Simulation summary

We ran LDA on AgTaO3 (space group R-3c) (+1.5% uniaxial strain along [0001], other dimensions held) and found that its hole effective mass (harmonic mean over directions) is 1.611 m0, its total energy per atom referenced to zero strain is 2.307 meV/atom and its longitudinal stress in uniaxial tension (+) or compression (−) is 4.257 GPa.
We ran WC on ZnTe (zinc telluride) (+3.6% (001) biaxial strain) and found that its hole effective mass (harmonic mean over directions) is 0.133 m0. When unstrained ZnTe (F-43m) is measured, the hole mass is 0.6 m_e (300 K).
When monoclinic Mg2CdZn3O6 (space group No. 8) is calculated with LDA (remark: doubtful), the hole effective mass (harmonic mean over directions) is 0.792 m0.
We ran PBEsol on monoclinic Ga2Al2SiO8 (space group No. 8) (+0.75% (001) biaxial strain) and found that its hole effective mass (harmonic mean over directions) is 3.481 m0, its total energy per atom referenced to zero strain is 1.079 meV/atom and its average in-plane stress (tensile positive) is 2.657 GPa.
When rock-salt lead sulfide (+2.4% strain applied along the [001] axis) is calculated with GLLB-SC, the hole effective mass (harmonic mean over directions) is 0.181 m0. When unstrained PbS (halite, Fm-3m) is measured, the hole mass is 0.1 m_e (density-of-states).
We ran LDA on monoclinic HgCd5Te6 (space group No. 8) and found that its hole effective mass (harmonic mean over directions) is 0.091 m0.
We ran rev-vdW-DF2 on orthorhombic AlBN2 (space group No. 25) (at 4 GPa) (remark: doubtful) and found that its hole effective mass (harmonic mean over directions) is 1.061 m0.
When rhombohedral ordered Sn0.2Ge0.8S0.2Te0.8 (space group No. 160) (+0.75% (11-20) biaxial strain) is calculated with rev-vdW-DF2 (remark: doubtful), the hole effective mass (harmonic mean over directions) is 0.213 m0.
We ran PBEsol on rhombohedral TiSiC2 (space group No. 160) and found that its hole effective mass (harmonic mean over directions) is 1.370 m0, its Hill shear modulus is 63.96 GPa, its Young's modulus (Voigt–Reuss–Hill average) is 172.5 GPa, its elastic modulus C11 is 349.4 GPa and its elastic modulus C12 is 113.5 GPa.
We ran PBE+D3(BJ) on trigonal ordered GaTe0.25Se0.5S0.25 (space group No. 156) (P3m1 chemical order, 25% hetero-pairs) and found that its hole effective mass (harmonic mean over directions) is 0.273 m0 and its energy relative to the P3m1 ordering with 0% unlike pairs is 0.673 meV/atom.
We ran GLLB-SC on Ba3ZrTi2O9 (space group Pmm2) (at 8 GPa) (remark: doubtful) and found that its hole effective mass (harmonic mean over directions) is 1.459 m0.
We ran PBEsol on hexagonal Mg2PCl (space group No. 187) (remark: doubtful) and found that its hole effective mass (harmonic mean over directions) is 0.624 m0.
When Sr2TiSnO6 (space group I4/m) (+0.75% uniaxial strain along [001]) is calculated with LDA (remark: doubtful), the hole effective mass (harmonic mean over directions) is 1.880 m0.
When Mg3CdZn4O8 (space group Pm) (+1% uniaxial strain along [001]) is calculated with PBE+D4, the hole effective mass (harmonic mean over directions) is 0.676 m0.
When rhombohedral BaMgSTe (space group No. 160) is calculated with optB86b-vdW, the hole effective mass (harmonic mean over directions) is 0.476 m0.
We ran PBEsol on trigonal ScAl2BN4 (space group No. 156) and found that its hole effective mass (harmonic mean over directions) is 0.997 m0.
We ran PBE on pyrochlore-type lanthanum zirconate (remark: doubtful) and found that its hole effective mass (harmonic mean over directions) is 0.818 m0.
We ran PW91 on B1 sodium iodide and found that its hole effective mass (harmonic mean over directions) is 0.812 m0.
We ran PBE on tetragonal Sr2ZrSnO6 (space group No. 127) (remark: doubtful) and found that its hole effective mass (harmonic mean over directions) is 2.312 m0.
We ran PBE on rhombohedral GaIn6P7 (space group No. 160) and found that its hole effective mass (harmonic mean over directions) is 0.158 m0.
When tetragonal AlNbO4 (aluminum niobate) (space group No. 115) is calculated with LAK (remark: doubtful), the hole effective mass (harmonic mean over directions) is 1.123 m0.
When trigonal PbTi2SiO8 (space group No. 156) is calculated with r2SCAN (remark: doubtful), the hole effective mass (harmonic mean over directions) is 2.657 m0.
When orthorhombic ordered Hf0.75Zr0.25O2 (space group No. 38) (-2.4% strain along [010], no Poisson relaxation) is calculated with PBE (remark: doubtful), the hole effective mass (harmonic mean over directions) is 1.143 m0.
When KAlTi2O6 (space group Amm2) (on the lattice of KAlZr2O6) is calculated with r2SCAN (remark: doubtful), the hole effective mass (harmonic mean over directions) is 1.992 m0.
We ran PBE on tetragonal PbSnTi2O6 (space group No. 123) (same cell size and shape as PbSnZr2O6) (remark: doubtful) and found that its hole effective mass (harmonic mean over directions) is 0.495 m0.
We ran GLLB-SC on a 2D sheet of In5GaSe6 (in-plane strain: +0.75%, biaxial) (remark: doubtful) and found that its hole effective mass (harmonic mean over directions) is 4.847 m0.
When a 2D sheet of BiSbSeTe2 is calculated with rSCAN, the hole effective mass (harmonic mean over directions) is 0.314 m0.
When orthorhombic ordered Sn2.25Si0.75O4 (space group No. 21) (+3% biaxial strain in (001), no Poisson relaxation) is calculated with r2SCAN+rVV10 (remark: doubtful), the hole effective mass (harmonic mean over directions) is 3.252 m0.
We ran PBEsol on titanium dioxide(B) (space group No. 12) (+1.2% (010) biaxial strain) (remark: doubtful) and found that its hole effective mass (harmonic mean over directions) is 4.103 m0. Measurements on unstrained TiO2 (anatase, I41/amd) find a hole mass of 0.8 m_e.
We ran r2SCAN on trigonal GaAlBN3 (space group No. 156) and found that its hole effective mass (harmonic mean over directions) is 0.636 m0.
When YAlO3 (space group R-3) is calculated with WC, the hole effective mass (harmonic mean over directions) is 1.610 m0.
When monoclinic ordered Ge0.75Si0.25O2 (space group No. 12) (+2% strain applied along the [001] axis) is calculated with LAK, the hole effective mass (harmonic mean over directions) is 1.374 m0, the total energy per atom referenced to zero strain is 2.616 meV/atom and the longitudinal stress in uniaxial tension (+) or compression (−) is 5.205 GPa.